## Ag5Sn2 (P-1, No. 2), (010) plane strained biaxially by +1.6%
TM results
density of states within about 0.2 eV of the Fermi level: 0.320 states/eV per atom

## TaMoRuCo4Rh (Amm2, No. 38)
r2SCAN+rVV10+SOC results
density of states within about 0.2 eV of the Fermi level: 0.720 states/eV per atom

## Hf2MnIn (P4/mmm, No. 123)
r2SCAN+SOC results
density of states within about 0.2 eV of the Fermi level: 0.319 states/eV per atom

## Mn2FeCoP4 (I-4, No. 82)
WC results
density of states within about 0.2 eV of the Fermi level: 0.784 states/eV per atom
spin polarisation near the Fermi level: -29.32 %
largest spin moment on one atom: 1.627 μB

## Sc4ZrAg5 (P4/mmm, No. 123)
r2SCAN+D3(BJ) results
density of states within about 0.2 eV of the Fermi level: 0.867 states/eV per atom

## Hg2Ga3AlIn2 (Immm)
DFT (r2SCAN) results
density of states within about 0.2 eV of the Fermi level: 0.316 states/eV per atom

## Sr2RuS4 (I4/mmm, No. 139), at a pressure of 2 GPa
DFT (r2SCAN) results
density of states within about 0.2 eV of the Fermi level: 0.622 states/eV per atom

## Hf8Zn (I4/mmm, No. 139), at a pressure of 3 GPa
DFT (r2SCAN) results
density of states within about 0.2 eV of the Fermi level: 0.862 states/eV per atom

## TaSe2 (Fmm2, No. 42), (010) plane strained biaxially by -2%
HSE06+D3(BJ) results
density of states within about 0.2 eV of the Fermi level: 0.629 states/eV per atom
mean Fermi velocity: 3.456 10⁵ m/s
energy relative to the unstrained cell: 13.05 meV/atom
mean in-plane stress, positive in tension: -5.157 GPa

## AuPt5 (C2/m, No. 12), at a pressure of 16 GPa
DFT (LDA) results
density of states within about 0.2 eV of the Fermi level: 1.386 states/eV per atom

## TiNb5NiPt (Pmm2, No. 25), (100) plane strained biaxially by -0.75%
DFT (r2SCAN) results
density of states within about 0.2 eV of the Fermi level: 0.755 states/eV per atom
energy relative to the unstrained cell: 2.449 meV/atom
mean in-plane stress, positive in tension: -3.204 GPa

## TiMn2Fe5 (I4/mmm, No. 139)
DFT (r2SCAN) results
remark: doubtful: it relaxed to a cell whose proportions differ from the given one's by over 8%
density of states within about 0.2 eV of the Fermi level: 0.764 states/eV per atom
spin polarisation near the Fermi level: -47.39 %
largest spin moment on one atom: 3.606 μB
orbital moment of the most magnetic element: 0.048 μB

## C15 NbCr2 (Fd-3m, No. 227), at a pressure of 3 GPa
SCAN results
density of states within about 0.2 eV of the Fermi level: 1.040 states/eV per atom

## HfAg3 (P4/nmm, No. 129)
DFT (r2SCAN) results
density of states within about 0.2 eV of the Fermi level: 0.388 states/eV per atom

## Ta4Nb5 (P-3m1, No. 164)
r2SCAN+SOC results
density of states within about 0.2 eV of the Fermi level: 1.336 states/eV per atom

## NbCo4Al3 (I4/mmm)
SCAN+rVV10 results
density of states within about 0.2 eV of the Fermi level: 0.281 states/eV per atom
spin polarisation near the Fermi level: 40.13 %
largest spin moment on one atom: 0.763 μB